Simulation summary

Calculations on polar orthorhombic HfO2 whose cation sites are 12.5% La and 6.25% Ce, with 3.12% of the O sites vacant to compensate (zero pressure, one Hf26La4Ce2O62 SQS) with hybrid DFT (HSE06) (remark: not checked against measurements; the polar phase is strongly distorted) yield a calculated band gap Eg (counting any defect levels) of 3.5 eV.

Calculations on P42/nmc tetragonal HfO2 containing 6.25% cerium on the metal sites (+1% biaxial strain relative to the polar phase's (111) plane, lowest-energy orientation for this phase, one Hf30Ce2O64 SQS cell) with HSE06 on r²SCAN+rVV10 geometries (remark: not checked against measurements; the tetragonal cell is distorted, and is tetragonal only on average; the atoms moved further after the cell was relaxed, which leaves some stress) yield a calculated band gap Eg (counting any defect levels) of 4.1 eV.

With HSE06 on r²SCAN+rVV10 geometries, we obtain for polar orthorhombic (Pca21) Hf0.5Zr0.5O2 ((001) film at 0% biaxial strain, one quasi-random Hf16Zr16O64 cell, uniform polarization reversal with oxygen crossing the cation planes, through Pbcm) a calculated band gap Eg (at the transition state) of 5.7 eV.

With HSE06 on r²SCAN+rVV10 geometries, we obtain for wurtzite MgO with 6 Be for Mg in 16 formula units (lowest arrangement found, stress-free, space group P1) (remark: not checked against measurements; the wurtzite cell's phonons weren't tested) a calculated band gap Eg of 5.8 eV.

With r²SCAN+rVV10//rev-vdW-DF2, we obtain for zirconium tetraiodide [C2/c] (remark: has imaginary modes; on a k-mesh that can miss the band edges) a calculated band gap Eg of 2.0 eV.

With HSE06 on r²SCAN+rVV10 geometries, we obtain for cerium-doped ZrO2, monoclinic P21/c polymorph, 12.5% cation-site doping (zero pressure, one Zr28Ce4O64 SQS) (remark: not checked against measurements) a calculated band gap Eg (counting any defect levels) of 4.0 eV.

Calculations on the 180° domain wall on (21-30) in wurtzite AgI (an IDB* with a kink every 2½ cells, whose step moves those kinks) with r²SCAN+rVV10 (remark: not checked against measurements; small changes of the gap are unreliable) yield a calculated band gap Eg (of a single domain, on the supercell's k-mesh) of 1.8 eV, a calculated band gap Eg (with the walls, on the supercell's k-mesh) of 1.8 eV, a valence band edge relative to the single-domain value of -0.04 eV and a conduction band edge relative to a single domain's of -0.08 eV.

Calculations on tetragonal (P42/nmc) Hf0.5Zr0.5O2 with Si on 9.38% of the cation sites (stress-free, one quasi-random Zr15Hf14Si3O64 cell) with r²SCAN+rVV10 (remark: not checked against measurements; the tetragonal cell is distorted, and is tetragonal only on average) yield a calculated band gap Eg (counting any defect levels) of 4.7 eV.

Calculations on monoclinic (P21/c) Hf0.5Zr0.5O2 with Mo on 12.5% of the cation sites and compensating vacancies on 6.25% of the cation sites (stress-free, one quasi-random Zr14Hf12Mo4O64 cell) with r²SCAN+rVV10 (remark: not checked against measurements) yield a calculated band gap Eg (counting any defect levels) of 2.0 eV.

Calculations on Ba-substituted perovskite SrTiO3 (3 Ba on Sr sites per 4 formula units) (lowest arrangement found, (111) film clamped to the lattice of SrRuO3, space group Pm) with HSE06 on r²SCAN+rVV10 geometries (remark: not checked against measurements; for one orientation of the dopants) yield a calculated band gap Eg of 3.6 eV.

Calculations on P42/nmc tetragonal Hf0.5Zr0.5O2 containing 6.25% silicon on the metal sites (0% biaxial strain relative to the polar phase's (111) plane, lowest-energy orientation for this phase, one Hf15Zr15Si2O64 SQS cell) with r²SCAN+rVV10 (remark: not checked against measurements; the tetragonal cell is distorted, and is tetragonal only on average) yield a calculated band gap Eg (counting any defect levels) of 4.6 eV.

Calculations on tetragonal P42/nmc ZrO2 with Mg and Nb substituting 3.12% and 6.25% of the cations, respectively (zero pressure, one Zr29Nb2MgO64 SQS) with hybrid DFT (HSE06) (remark: not checked against measurements) yield a calculated band gap Eg (counting any defect levels) of 5.1 eV.

With DFT (r2SCAN), we obtain for HfO2:Mg (Pca2₁, 3.12% cation-site substitution, 1.56% of O sites vacant for charge balance) (-3% biaxial strain relative to the polar phase's (001) plane, lowest-energy orientation for this phase, one Hf31MgO63 SQS cell) (remark: not checked against measurements) a calculated band gap Eg (counting any defect levels) of 4.3 eV.

Calculations on TiO2 in the α-PbO2 structure with 1 Ti replaced by Mg and 1 oxygen vacancy in a cell of 8 formula units (relaxed to zero stress, lowest-energy configuration sampled, SG P1) with HSE06 on r²SCAN+rVV10 geometries (remark: not checked against measurements; the α-PbO2-type cell's phonons weren't tested) yield a calculated band gap Eg of 4.2 eV.

Calculations on wurtzite GaN with Be on 12.5% of the cation sites and compensating vacancies on 4.17% of the N sites (stress-free, one quasi-random Ga42Be6N46 cell) with hybrid DFT (HSE06) (remark: this method missed its lab check) yield a calculated band gap Eg (counting any defect levels) of 2.5 eV.

With HSE06 on r²SCAN+rVV10 geometries, we obtain for wurtzite Al0.75Sc0.25N with B on 4.17% of the cation sites (stress-free, one quasi-random Al34Sc12B2N48 cell, lowest unconstrained path found for polarization reversal in 48 formula units) a calculated band gap Eg (at the transition state) of 4.0 eV.